First-principles data

bare a-InGaZnO₄, surface Zn atom (bonded to 2 O, and to C of the adsorbate; 1.4 Å below the adsorbate-free surface's top heavy atom) beside the adsorbed product of the step AlMe2* → AlMe* + Me* (earlier: AlMe3 monomer dissociates at its bond to Me), areal coverage of 0.86 per square nanometer by PBEsol ΔSCF on r2SCAN+rVV10 geometries (remark: its lab check passed, but had no case like this; one small patch, and a learned potential made the glass; the product may have lower forms) -> zinc 2p3/2 core-electron binding energy shift (ΔCEBE) from the same level in the substrate 0.39 eV
gas-phase electron-impact dissociative ionization Fe(CO)(NO) + e⁻ → NO⁺ + Fe(CO) + 2e⁻ by B2GP-PLYP-D3(BJ)//ωB97X-D3(BJ) (remark: not checked against measurements; the double hybrid and the other functionals disagree; a ground state's spin is unsure) -> thermodynamic threshold energy at 0 K 10.85 eV
alpha-alumina, N–vacancy complex (N_O–V_O), charge +2, spin 1/2, about C1 symmetry, nucleus: O with 4 Al at 1.83 to 2.02 Å, 2.6 Å from the atom with the most spin by hybrid DFT (HSE06) -> ¹⁷O principal hyperfine coupling constant (smallest in magnitude) -5.76 MHz, ¹⁷O principal hyperfine coupling constant (middle by magnitude) -5.91 MHz, oxygen-17 hyperfine interaction tensor eigenvalue farthest from zero -23.6 MHz, core contribution to the ¹⁷O Fermi contact term 4.47 MHz
β-Ga2O3 (C2/m) with Hf on 4.17% of the Ga sites (1.6×10²¹ cm⁻³), periodic array of neutral dopants, site beside 6 O, at the undoped r2SCAN lattice, site symmetry m, no spin-orbit coupling by DFT (r2SCAN) (remark: not checked against measurements) -> mean position above Ev of the Hf d level in the conduction band 5.89 eV, onset of the Hf d band within the conduction band, measured from the valence band top 5.26 eV, E_top − E_VBM for the Hf d level in the conduction band 6.23 eV, fractional occupancy f of the Hf d resonance in the conduction band 0.0 %, dopant (Hf) contribution to the Hf d level within the conduction band (CB) 54 %
gas-phase dissociation IrMeCl3 → IrCl3 + CH3 by PBE0-D3(BJ)//ωB97X-D3(BJ) (remark: not checked against measurements) -> bond dissociation energy at 0 K 2.26 eV
wurtzite AlN with In on 12.5% of the cation sites and La on 12.5% of the cation sites, stress-free, one quasi-random Al36In6La6N48 cell by r2SCAN+rVV10 -> mean Z* of Al normal to the c axis 2.61 e, mean Z*33 of Al (3 ∥ c) 2.73 e, mean Z* of La normal to the c axis 3.83 e, mean Z*33 of La (3 ∥ c) 3.82 e, mean Z* of In normal to the c axis 2.73 e, mean Z*33 of In (3 ∥ c) 3.08 e
Σ3 (112) symmetric tilt grain boundary about the [11̄0] axis in CsCl-type RuAl, with Co substituting for Al, segregant areal density 2.29 nm^-2 by DFT (r2SCAN) (remark: the functionals differ on the solute's moment) -> magnetic moment of the Co solute 1.89 Bohr magnetons
Ge(110) covered with hydrogen except at the reacting site, band of the Ge-H stretch of GeH bonded to three Ge (one mode per cell) at the reacting site before the step SiH4(g) → SiH3* + H* (at two bonded surface atoms (bare Ge and bare Ge)), simulation cell of 1.4 nm² by DFT-PBEsol -> harmonic vibrational frequency 1958 cm^-1
*CH₃CH₂C → *CH₃CHC + *H over Ru(0001) by optB88-vdW//rev-vdW-DF2 (remark: not checked against measurements) -> ΔE_rxn (species adsorbed separately) -0.11 eV
single O₂ molecule in an interstitial position in amorphous 1:5 In-Zn oxide, at a site beside a void where it rests at charge 0 as a triplet O2 molecule, with O bonded to In at 2.62 Å, and O bonded to Zn at 2.44 Å by HISS (remark: a learned potential made the glass; not checked against measurements, and a related check on crystals missed; one site in one model; includes a lasting rearrangement of the glass) -> effective correlation energy U 1.08 eV
TiSi2 (Fddd), with a the shortest axis and c the longest by PBEsol + defect scattering theory (remark: not checked against measurements) -> off-stoichiometry residual resistivity coefficient per at.% Ti excess, for Ti atoms occupying Si sites at low defect concentration 27.8 micro-ohm cm
perovskite SrTiO3, (110) film clamped to the lattice of LaNiO3, space group Imm2, pseudocubic axes a ≤ b by DFT-PBEsol (remark: the same calculation in PBEsol on the r2SCAN+rVV10 structure missed its lab check) -> ε∞ along a 6.26, b-axis optical permittivity 6.26, ε^∞_cc 6.29
the gas-phase dissociative electron attachment e⁻ + TiCl2(OH)2 → TiCl2(OH) + OH⁻ by PBE0-D3(BJ)//ωB97X-D3(BJ) (remark: not checked against measurements) -> thermodynamic threshold energy at 0 K 2.69 eV
hydroxylated monoclinic HfO₂(1̄11) surface (2.3 terminal OH/nm², 2.3 bridging OH/nm²), surface O atom (bonded to 3 Hf, and to Al of the adsorbate; 1.3 Å below the adsorbate-free surface's top heavy atom) beside intact adsorbed AlMe2(OiPr), areal coverage of 0.76 per square nanometer by r2SCAN+rVV10 -> d_min(O–Hf) 2.18 Å, maximum O–Hf bond length 2.24 Å, O(surface)-Al(adsorbate) bond distance 1.97 Å
amorphous SiO₂ with 4.1 OH/nm², reaction [CHO2]* + HfCp(NMe2)3 → NMe2* + [CHO2]Hf(C5H5)(NMe2)2 (HfCp(NMe2)3 = (cyclopentadienyl)tris(dimethylamido)hafnium) at a full inhibitor layer of HCOOH (bound by HCOOH + OH* → CHO2* + H2O; 4.1 per nm²), less one molecule per cell,, supercell area of 1.45 nm² by ωB97M-V//r2SCAN+rVV10 (remark: not checked against measurements; from a constrained structure, not a true saddle; one patch of a glass that a learned potential made; the slab has a lower form) -> transition-state energy relative to the separated reactants -0.57 eV, energy barrier with respect to the adsorbed state 0.59 eV
HF on clean Si₀.₅Ge₀.₅(100), p(2×2) reconstruction with asymmetric (buckled) dimers, molecular adsorbate, areal density 0.82 nm⁻² by RPA+rSE@PBEsol//r2SCAN+rVV10 (remark: not checked against measurements; probably bound too strongly, as single excitations are large; one random arrangement of the alloy) -> Ead (negative values indicate attraction to the surface) -0.35 eV